Simulation summary

Calculations on a C dangling bond (backed by three Si, a C adatom over a second-layer C) near the interface of nitrided SiO2 on the polar faces of 4H-SiC (0.5 Å into the amorphous SiO2 from interface 1, the Si face, (0001), of 4H-SiC against nitrided SiO2, total charge +1, reaction: C-H → bare C + H in a nearby bond) with HISS (remark: one path at one site in one model; a route with other bond changes is lower; the bonds that change differ from those named; an end point may not be fully relaxed; more than one step, with one saddle converged; the same calculation in HSE06 missed its lab check) yield an energy of the transition state relative to the neutral passivated site alone and a hole at the valence edge of 4H-SiC of 2.58 eV.